DFT results

A Cl atom occupying an O lattice site (next to 2 Hf and 1 Ti) in ordered Hf$_{0.5}$Ti$_{0.5}$O$_2$ (space group P$\bar{4}$2$_1$m, #113) (1/16 substitution) was studied in DFT (r2SCAN), where its cell parameter a equals 4.798 Å, its cell length c equals 6.261 Å, its mean dopant-site bond length (CN = 3) equals 2.456 Å and its atomic volume change ΔΩ/Ω$_0$ equals 5.109 %.
rhombohedral LaAlO$_3$ (space group R$\bar{3}$c, #167) was studied in hybrid DFT (HSE06), where its ΔH$_f$ equals -3.5 eV/atom. In experiments on it, the formation enthalpy is -3588 kJ/mol for La2Al2O6 (298 K).
Be$_3$ZnSeTe$_3$ (space group Pmm2, #25) was studied in hybrid DFT (HSE06), where its computed VBM–CBM gap equals 2.2 eV.
Mg$_2$RuGa (space group P6$_3$/mmc, #194) was studied in DFT (PBEsol), where its cell volume per atom equals 17 Å³/atom.
Within DFT (PBEsol), a neutral Mn-on-Al antisite (site 2 of 2) in MnFeRh4Al2 (space group P4/mmm) (32-atom cell) is found to have a D(E) averaged from about 0.4 eV below to about 0.4 eV above E$_F$ of 0.527 states/eV per atom, an electron spin polarization in an energy window around E$_F$ of 6.86 %, a total spin moment per cell of 39.68 μ_B and a largest atomic spin magnetic moment of 3.640 μ_B.
Within r²SCAN+SOC, a N atom occupying a Te lattice site (site 2 of 2) in ScTe (space group P6$_3$/mmc, #194) (1/16 substitution) (remark: doubtful: it includes the strain energy of another functional's geometry) is found to have a substitutional energy of 1.0 eV.
Within SCAN+rVV10, a 2D sheet of BiAsSe$_3$ (remark: doubtful) is found to have an ionization potential (IP) of 6.0 eV.
A neutral As-on-Al antisite (site 7 of 7) in InAl$_7$P$_4$As$_4$ (space group Pm, #6) (32 atoms per supercell) was studied in DD-RSH-CAM, where its computed maximum bandgap in the neighbourhood of the Fermi energy equals 0.760 eV and its computed electronic gap between occupied and empty levels equals 0.760 eV.
A neutral H interstitial in TaRhCu4 (space group F-43m) (24-atom cell) was studied in rev-vdW-DF2, where its D(E) averaged from about 0.4 eV below to about 0.4 eV above E$_F$ equals 0.381 states/eV per atom.
Within r²SCAN+rVV10, a sheet of HfSn2PtSe8 (space group Cm) (1 layer) is found to have an electron affinity (EA) of 4.9 eV.
Within DFT (PBEsol), a neutral B interstitial defect in ordered W$_{0.75}$Mo$_{0.25}$N (space group Pmn2$_1$, #31) (pure-element reservoirs, 32-atom supercell) is found to have a formation energy E$_f$ of 2.4 eV.
Within DFT (r2SCAN), Zr4As3N (space group Pm-3m) is found to have a cell volume per atom of 19 Å³/atom.
Ti$_7$Fe$_5$Co (space group Cm, #8) was studied in DFT (PBEsol), where its ΔH$_f$ equals -0.3 eV/atom.
An I atom occupying a S lattice site (site 3 of 8) in NbSn$_3$S$_8$ (space group P3m1, #156) (1/24 substitution) was studied in PBEsol+DMFT, where its maximum instantaneous local moment of a d shell equals 1.687 μ_B.
An As atom occupying a N lattice site in Hf$_6$InN (space group R$\bar{3}$, #148) (1/4 substitution) was studied in r²SCAN+SOC, where its substitutional energy equals 3.8 eV.
Within DFT (PBEsol), the (001) surface plane of NiTi$_2$O$_5$ (space group Cmcm, #63) (thickness t = 4.9 Å) is found to have a magnetic moment of 0.2 Bohr magnetons per atom.
Within SevenNet-0+D3(BJ) (machine-learned potential), the (110) surface plane of BaPdS$_2$ (space group Cmcm, #63) (thickness t = 5.7 Å) is found to have a γ$_{surf}$ of 0.5 J m-2.
Within hybrid DFT (HSE06), a neutral Se-on-Mo antisite (next to 4 Se and 2 Te) in WMo$_3$Se$_7$Te (space group Pm, #6) (pure-element reservoirs, 24-atom supercell) (remark: doubtful: it includes the strain energy of another functional's geometry) is found to have a formation energy E$_f$ of 5.4 eV.
A 2D sheet of Sc$_2$O$_2$ClBr (space group Pmm2, #25) (2-layer) was studied in r²SCAN+D3(BJ), where its cleavage energy E$_{cl}$ equals 0.2 J m-2.
A Sr atom occupying a Ba lattice site (7-fold site) in orthorhombic Ba$_2$SiO$_4$ (space group Pnma, #62) (1/8 substitution) was studied in r²SCAN+rVV10, where its substitutional energy equals -0.2 eV.
Within hybrid DFT (HSE06), a neutral Ru self-interstitial in La$_9$Ru$_4$In$_5$ (space group I4/mmm, #139) (pure-element reservoirs, 36-atom supercell) (remark: doubtful: it includes the strain energy of another functional's geometry) is found to have a formation energy E$_f$ of 0.7 eV.
The (110) surface plane of ordered Ta$_2$W$_{2.5}$Mo$_{0.5}$ (space group P4/mmm, #123) (thickness t = 4.5 Å) was studied in DFT (PBEsol), where its D(E) averaged from about 0.2 eV below to about 0.2 eV above E$_F$ equals 1.353 states/eV per atom.
The (100) surface plane of PrCuSb$_2$ (space group P4/nmm, #129) (thickness t = 4.3 Å) was studied in DFT (PBEsol), where its γ$_{surf}$ equals 0.8 J m-2.
AgBSe$_2$ (space group I$\bar{4}$2d, #122) was studied in PET-MAD-S 1.6+D3(BJ) (machine-learned potential), where its cell volume per atom equals 19 Å³/atom.